{"formula": "Cu3NbS4", "sg": "I-42m", "case": "on the lattice of Cu3NbSe4", "xc": "hybrid DFT (HSE06)", "calculated E_g [eV]": 1.4}